Computed values

RPBE on r2SCAN+rVV10 geometries predicts that a short-circuited metal-insulator-metal stack of Ru(0001), tetragonal P42/nmc Hf₀.₅Zr₀.₅O₂(100) and Ru(0001) (8 cation planes thick, ordered alloy, clamped to the polar phase's lattice, pseudocubic indices, fourfold axis in the plane along the polar phase's long axis, hcp Ru strained to fit the film, abrupt single-domain model) (remark: the same calculation in HSE06 missed its lab check; the electrode is strained by up to 5.9%) has a Schottky barrier for electrons, averaged over the two electrodes of 1.66 eV and a hole injection barrier averaged over the top and bottom electrodes of 2.70 eV.
LDA on r2SCAN+rVV10 geometries gives a ferroelectric Pca2_1 ZrO₂(001) film sandwiched between Mo(110) electrodes under short-circuit conditions (8 cation planes thick, bcc Mo strained to fit the film, abrupt single-domain model, polarization counted from cubic fluorite, with 1/2 O removed and 1/2 F added for each outermost cation at its top interface, polarized away from the top interface) (remark: the same calculation in HSE06 missed its lab check) an electron barrier height for polarization directed away from the interface of 1.13 eV, an electron Schottky barrier height with polarization pointing toward the interface of 1.16 eV, a φBp at the interface where P points from the electrode into the film of 2.68 eV and an EF − EV at the interface that the polarisation points towards of 2.66 eV.
PBEsol with a finer k-mesh on r2SCAN+rVV10 geometries gives a wurtzite-phase Al₀.₆₇Sc₀.₃₃N(0001) layer between two platinum (111) contacts held at the same potential (8 cation planes, ordered alloy with zigzag chains of the minority cation, fcc Pt strained to the film, abrupt single-domain model, first metal plane of the top electrode replaced by Al, polarization pointing away from the top interface) (remark: the same calculation in HSE06 missed its lab check; an electrode reconstructed) an electron barrier height for polarization directed away from the interface of 1.80 eV, an electron Schottky barrier height with polarization pointing toward the interface of 1.85 eV, a φBp at the interface where P points from the electrode into the film of 1.04 eV and an EF − EV at the interface that the polarisation points towards of 1.00 eV.
r2SCAN+rVV10 gives a ferroelectric Pca2_1 Hf₀.₅Zr₀.₅O₂(001) film sandwiched between W(110) electrodes under short-circuit conditions (8 cation planes thick, ordered alloy, bcc W strained to fit the film, abrupt single-domain model, polarization counted from cubic fluorite, with Hf in place of all the outermost cations at its top interface, polarized toward the top interface) (remark: the same calculation in HSE06 missed its lab check) an electron barrier height for polarization directed away from the interface of 1.53 eV, an electron Schottky barrier height with polarization pointing toward the interface of 1.99 eV, a φBp at the interface where P points from the electrode into the film of 3.09 eV and an EF − EV at the interface that the polarisation points towards of 2.63 eV.
RPBE on r2SCAN+rVV10 geometries gives a short-circuited IrO₂(100)/Hf₀.₅Zr₀.₅O₂(001)/IrO₂(100) capacitor with a polar Pca2_1 film and O-terminated electrodes (8 cation planes thick, ordered alloy, rutile IrO2 strained to fit the film, abrupt single-domain model, polarization counted from cubic fluorite, with 1 O removed for each outermost cation at its top interface, polarized toward the top interface) (remark: the same calculation in HSE06 missed its lab check; some inner layers became tetragonal or distorted; an electrode reconstructed) an electron barrier height for polarization directed away from the interface of 3.21 eV, an electron Schottky barrier height with polarization pointing toward the interface of 1.46 eV, a φBp at the interface where P points from the electrode into the film of 0.94 eV and an EF − EV at the interface that the polarisation points towards of 2.70 eV.
LDA on r2SCAN+rVV10 geometries gives a VN(001)/P4mm-KNbO₃(001)/VN(001) capacitor under short-circuit boundary conditions (17 cation planes thick, ending in KO, rock-salt VN strained to fit the film, started as one domain, polarity named as it started) (remark: the same calculation in HSE06 missed its lab check; the film split into two opposed domains, so its polarization and field are only means; carriers spilled into the film in r2SCAN+rVV10, so barriers and fields reflect a pinned band edge, not the interface; rough, as the potential in the film isn't linear) an electron barrier height for polarization directed away from the interface of -0.55 eV, an electron Schottky barrier height with polarization pointing toward the interface of -0.58 eV, a φBp at the interface where P points from the electrode into the film of 2.03 eV and an EF − EV at the interface that the polarisation points towards of 2.05 eV.
PBEsol on r2SCAN+rVV10 geometries gives a zero-bias junction of w-Zn₀.₆₇Mg₀.₃₃O(0001) with Ta-terminated TaC(111) on both sides (thickness: 8 cation planes, alloy ordering: zigzag chains of the minority cation, electrodes: B1 TaC strained to the film, domain state: single) (remark: the same calculation in HSE06 missed its lab check; an interface reacted; a band edge is near the Fermi level in r2SCAN+rVV10, so carriers may spill into the film) an electron barrier height for polarization directed away from the interface of -0.25 eV, an electron Schottky barrier height with polarization pointing toward the interface of -0.47 eV, a φBp at the interface where P points from the electrode into the film of 1.88 eV and an EF − EV at the interface that the polarisation points towards of 2.10 eV.
LDA on r2SCAN+rVV10 geometries gives a short-circuited ZrB₂(0001)/ZrO₂(001)/ZrB₂(0001) capacitor with a polar Pca2_1 film and Zr-terminated electrodes (8-cation-layer monodomain film, abrupt interfaces, AlB₂-type ZrB₂ electrodes strained to match, cubic fluorite as the polarization reference) (remark: the same calculation in HSE06 missed its lab check; the film became distorted at an interface) an electron barrier height for polarization directed away from the interface of 0.72 eV, an electron Schottky barrier height with polarization pointing toward the interface of 0.30 eV, a φBp at the interface where P points from the electrode into the film of 3.06 eV and an EF − EV at the interface that the polarisation points towards of 3.47 eV.
spin-polarized r2SCAN+rVV10 on geometries relaxed without spin predicts that a short-circuited capacitor of tetragonal P4mm BaTiO₃ (001) between a SrO-terminated SrRuO₃(001) bottom electrode and a SrO-terminated SrMoO₃(001) top electrode (17 cation planes thick, ending in TiO2, cubic perovskite SrRuO3 and cubic perovskite SrMoO3 strained to fit the film, abrupt single-domain model, polarized away from the top interface, reached by spontaneous reversal from the opposite polarity) (remark: the same calculation in HSE06 missed its lab check; sensitive to the k-mesh; sensitive to spin; a band edge is near the Fermi level in r2SCAN+rVV10, so carriers may spill into the film) has an electron barrier height for polarization directed away from the interface of 0.28 eV, an electron Schottky barrier height with polarization pointing toward the interface of 0.03 eV, a φBp at the interface where P points from the electrode into the film of 1.95 eV and an EF − EV at the interface that the polarisation points towards of 2.19 eV.
PBEsol on r2SCAN+rVV10 geometries gives a short-circuited TiN(111)/Hf₀.₅Zr₀.₅O₂(001)/TiN(111) capacitor with a polar Pca2_1 film and Ti-terminated electrodes (8 cation planes thick, ordered alloy, rock-salt TiN strained to the film, abrupt single-domain model, polarization relative to cubic fluorite, 1/2 O removed per outermost cation at the top interface, polarized toward the top interface) (remark: the same calculation in HSE06 missed its lab check; the film became distorted at an interface) an electron barrier height for polarization directed away from the interface of 0.84 eV and an electron Schottky barrier height with polarization pointing toward the interface of 0.35 eV.
PBEsol with a finer k-mesh on r2SCAN+rVV10 geometries gives a zero-bias junction of w-Al₀.₆₇Sc₀.₃₃N(0001) with Ti-terminated TiN(111) on both sides (8 cation planes thick, ordered alloy with zigzag chains of the rarer cation, rock-salt TiN strained to fit the film, single domain, with Mg in place of all the outermost cations at its top interface, polarized away from the top interface) (remark: the same calculation in HSE06 missed its lab check; the electrode is strained by up to 5.6%) an electron barrier height for polarization directed away from the interface of 1.36 eV, an electron Schottky barrier height with polarization pointing toward the interface of 1.45 eV, a φBp at the interface where P points from the electrode into the film of 1.48 eV and an EF − EV at the interface that the polarisation points towards of 1.39 eV.
HSE06 band edges on the r2SCAN+rVV10 line-up gives a shorted capacitor of polar (Pca21) Hf0.5Zr0.5O2 (001) between RuAl(110) electrodes (8 cation planes thick, ordered alloy, CsCl-type RuAl strained to fit the film, abrupt single-domain model, polarization counted from cubic fluorite, with 1/2 O removed for each outermost cation at its top interface, polarized away from the top interface) (remark: this method missed its lab check) an electron barrier height for polarization directed away from the interface of 1.85 eV, an electron Schottky barrier height with polarization pointing toward the interface of 2.20 eV, a φBp at the interface where P points from the electrode into the film of 3.94 eV and an EF − EV at the interface that the polarisation points towards of 3.58 eV.